Simulation summary

compound & symmetry & case & theory & remark & result & measured \\
\hline
orthorhombic PV & Cmcm & - & rev-vdW-DF2 & - & DOS within ~0.2 eV of E$_{F}$ 0.711 states/eV per atom; ⟨v$_{F}$⟩ 2.784 10⁵ m/s & - \\
tetragonal ordered In$_{0.8}$Al$_{0.2}$As & I$\bar{4}$m2 & - & LDA & doubtful: it includes the strain energy of another functional's geometry & E$_{f}$ -0.24 eV atom⁻¹ & - \\
orthorhombic MoPt$_{3}$ & Pmmn & - & PBEsol & - & volume per atom 15.0 Å³/atom & - \\
Ba8NiPt3 & R-3m & - & r2SCAN & - & DOS within ~0.4 eV of E$_{F}$ 0.628 states/eV per atom; ω$_{max}$(Γ) of the simulation cell 105.7 cm^-1; ΔH$_{mix}$ relative to Ba$_{2}$Pt (R$\bar{3}$m) and Ba$_{2}$Ni (R$\bar{3}$m) 2.228 meV/atom & - \\
monoclinic F$_{6}$H$_{3}$K$_{2}$Na & C2/m & - & r2SCAN & - & density ρ 2.028 g/cm³; mean NN distance 1.484 Å; a-axis length 6.660 Å; unit-cell edge length b 11.52 Å; c-axis length 5.237 Å; cell angle beta (conventional cell) 117.2 degrees & - \\
tetragonal B$_{7}$NP$_{6}$ & I$\bar{4}$m2 & uniaxial strain ε = -1.2% along [001] & r2SCAN & - & frequency of the lowest Γ-point optical mode (negative values denote imaginary frequencies) -112.6 cm^-1 & - \\
monoclinic LaNi & P2$_{1}$/m & - & LAK & - & calculated energy band gap 0.00 eV & LaNi (Cmcm): band gap = 0 eV (a metal, no gap) \\
NbAu3 & P4/nmm & - & HISS & - & volume per atom 17.6 Å³/atom & - \\